BiScO$_{4}$ [Cmmm, No. 65]; HSE06; theoretical smallest valence-to-conduction band separation at the same k-point: 1.80 eV
GdAuIn [P-62m], (11-21) surface; RPBE; RPBE ΔE$_{ads}$(*H): -0.35 eV; RPBE E$_{ad}$(CH$_{3}$): 0.64 eV; RPBE-calculated ΔE$_{ads}$(H) − ΔE$_{ads}$(CH$_{3}$): -0.99 eV
LaIr$_{4}$B$_{4}$ [P4$_{2}$/n, No. 86]; r2SCAN; net spin moment: 0.00 μB/atom
CaZrN2 [R-3m]; RPA on RPBE's orbitals, for r2SCAN's lowest face; E$_{surf}$ (RPA): 1.19 J/m2
FeAs$_{2}$O$_{6}$ [P$\bar{3}$1m, No. 162]; r2SCAN; maximum magnetic moment on an individual atom: 3.51 μB; magnetization: 0.00 T; energy of the lowest non-ferromagnetic order relative to the ferromagnetic state: -3 meV per magnetic atom
Cs2Ag2ZrTe4 [C222]; DD-r2SCANH with spin-orbit coupling; theoretical electronic band gap: 2.41 eV
ordered In$_{0.25}$Al$_{0.75}$Sb [P$\bar{4}$3m, No. 215]; r2SCAN+rVV10; net spin moment: 0.00 μB/atom
Fe$_{2}$Al$_{3}$ [Cm, No. 8], spin-restricted; r2SCAN; volume: 12.1 Å³/atom